compound  symmetry  functional  calculated E$_{gap}$ [eV]
Sr4SeS3  C2/m  HSE06  3.3